First-principles data

trigonal SnGe3Te4 (P3m1) | BEEF-vdW | formation energy from the elements: -0.10 eV atom⁻¹
orthorhombic Nb2Ni (Fmmm) | r2SCAN+rVV10 | average volume per atom: 15.3 Å^3/atom
cubic YSc3S4 (Pm-3m) | HSE06 | near-Fermi-level density of states (DOS, window half-width ≈ 0.4 eV): 0.403 states/eV per atom
rhombohedral MgAl2Te4 (R-3m) | r2SCAN+D3(BJ) | formation energy from the elements: -0.65 eV atom⁻¹
tetragonal TiCuAl2 (P4/mmm) | LDA | near-Fermi-level density of states (DOS, window half-width ≈ 0.2 eV): 0.451 states/eV per atom | ⟨vF⟩: 4.616 10⁵ m/s
Mg2CdZnS4 (Cm) | HSE06 | speed of sound (shear waves, polycrystal): 2.616 km s⁻¹ | Debye temperature from elastic constants: 309.0 K
monoclinic KSeO2F (P2_1/m) | PBEsol | formation energy from the elements: -1.60 eV atom⁻¹
rhombohedral SrMgBr2 (R-3m) | HSE06 (remark: without LO-TO splitting) | highest phonon wavenumber at q = 0 (without LO–TO splitting): 162 cm⁻¹
tetragonal La2PdZnAs2O2 (P-4m2), uniaxially strained by +1.6% along [100], zero transverse strain | HSEsol+SOC | computed bandgap: 0.00 eV
CaF2-type NiSi2, +2.25% equibiaxial strain in (110), other strain components zero | HISS | near-Fermi-level density of states (DOS, window half-width ≈ 0.2 eV): 0.227 states/eV per atom | ⟨vF⟩: 7.988 10⁵ m/s | energy relative to the unstrained structure: 14.13 meV atom⁻¹ | half-trace of the in-plane stress tensor (compression negative): 7.979 GPa
Lu5N4 (R-3m) | r2SCAN+D3(BJ) | lowest q = 0 optical phonon frequency ν_opt (minus sign if imaginary): 49.90 cm⁻¹
orthorhombic CsIO3 (Pmn2_1) | HLE17 | photon energy at which the absorption coefficient reaches 10 μm⁻¹: 3.784 eV | spectral reflectance at 589 nm: 11.03 % | refractive index at 589 nm: 1.995 | extinction coefficient k at 589 nm: 0.000 | refractive index at 193 nm: 1.635 | extinction coefficient k at 193 nm: 0.530